## gas-phase reaction Pt(CO)3(NH3) → Pt(CO)2(NH3) + CO
r2SCAN-D4//PBE0-D3(BJ) results
remark: not checked against measurements
BDE at 298 K: 85.8 kJ/mol

## bixbyite In2O3 [Ia-3], interstitial Cu
HSE06 + a hydrogenic model with r2SCAN's band mass results
remark: a lower state may be missing; less sure for a partly filled d or f shell; the host's gap may be too narrow; this method missed its lab check
transition level ε(+/0) measured from the VBM: 2.58 eV
transition level ε(+/0) measured down from the CBM: 0.03 eV

## underdense amorphous InGaZnO<sub>4</sub> of density 5.24 g/cm³, O atom (bonded to 1 In, 1 Ga and 1 Zn; 3.87 Å from the defect) at interstitial H (charge -1; as H on metal; nearest metals In at 1.8 Å, In at 2.9 Å, Zn at 3.3 Å, In at 3.4 Å and Zn at 3.5 Å)
HSE06 on r2SCAN geometries results
remark: such values missed their lab check; a learned potential made the glass; usually not the lowest form at this charge
nuclear quadrupole coupling constant C_Q of ¹⁷O: 3.71 MHz

## gas-phase dissociation AlH2(iPr)⁺ → AlH2 + iPr⁺
ωB97M-V//ωB97X-D3(BJ) results
remark: not checked against measurements
D(0 K): 1.95 eV

## a 6-atom Ru cluster on monolayer MoS2, unreacted with the surface
HSE06+D3(BJ)//r2SCAN+rVV10 results
remark: the same calculation in r2SCAN+rVV10 missed its lab check; the program warned about an electronic state; its magnetic state differs between methods; the flat form isn't level
energy of the heaped or upright form less the flat-lying form: -1.77 eV

## amorphous SiO<sub>2</sub> with a methylated surface, used as a model of SiOCH, having 2.8 Si-CH<sub>3</sub> and 1.4 OH per square nanometer, reaction O-H* + SiH3Me → O-SiH2Me* + H2 (SiH3Me = methylsilane), in-plane cell area 1.45 nm², pressure of the gas 10 Pa
transition-state theory on ωB97M-V//r2SCAN+rVV10 results
remark: r2SCAN+rVV10 missed its lab check on sticking probabilities; one patch of a glass that a learned potential made; the slab may have a lower form
Arrhenius activation energy of the surface reaction starting from the adsorbed state at 250 °C: 1.63 eV
log10 of the first-order rate constant for reaction of the adsorbed species, in s⁻¹, at 250 °C: -4.4
lg(k<sub>rev</sub>/s⁻¹), T = 250 °C: -14.2
log10 of the reactive sticking probability at 250 °C: -16.2

## gaseous GaI3, name: gallium triiodide
ωB97M-V without VV10//ωB97X-D3(BJ) results
remark: not checked against measurements
orientationally averaged static electronic polarizability: 20.3 Å3

## decomposition of adsorbed CHC to adsorbed CH and adsorbed atomic carbon on the Ni(111) surface
harmonic transition-state theory on optB88-vdW//rev-vdW-DF2 results
remark: the same calculation in rev-vdW-DF2 missed its lab check on barriers
log10 k<sub>fwd</sub> (s⁻¹) at 200 °C: -0.7
log10 k<sub>fwd</sub> (s⁻¹) at 300 °C: 1.6
log10 k<sub>fwd</sub> (s⁻¹) at 400 °C: 3.3
log10 of the site-normalized backward rate constant in s⁻¹ at unit coverages, 300 °C: 5.4

## the aqueous equilibrium [Ga(H2O)6]³⁺ + C2H4N4 ⇌ [Ga(C2H4N4)(H2O)5]³⁺ + H2O, ligand, in any protonation state: 3-amino-1,2,4-triazole
LC-ωPBE-D3(BJ)/SMD//B3LYP-D4 with no outer waters results
remark: the same calculation in ωB97M-V/SMD missed its lab check; the method's mean absolute error on like measurements is 8.8 log units
log10 of the complex formation constant at 25 °C: 4.9

## the gas-phase reaction Ge(CF3)Cl3 → GeCl3 + CF3
a collision-limit estimate on ωB97M-V//PBE0-D3(BJ) results
remark: not checked against measurements
upper limit of log10 k∞ (k∞ in s⁻¹) at 200 °C: -11.7
upper limit of log10 k∞ (k∞ in s⁻¹) at 300 °C: -6.3
upper limit of log10 k∞ (k∞ in s⁻¹) at 400 °C: -2.4

## the gas-phase ion-pair formation e⁻ + OsOF2 → OsOF⁺ + F⁻ + e⁻
ωB97M-V//ωB97X-D3(BJ) results
remark: not checked against measurements; a ground state's spin is unsure; spin-contaminated
0 K thermochemical threshold energy: 10.99 eV

## an adlayer of OH on Si-terminated NbSi2(10-12), 1.53 nm² cell
rev-vdW-DF2 results
remark: not checked against measurements; the surface itself rearranges; at best metastable in rev-vdW-DF2; may be far too high, as forms that rebuild the surface were set aside
integral formation energy per adsorbate at 19.6 nm⁻², H<sub>2</sub>O(g)/H<sub>2</sub>(g) references: -0.86 eV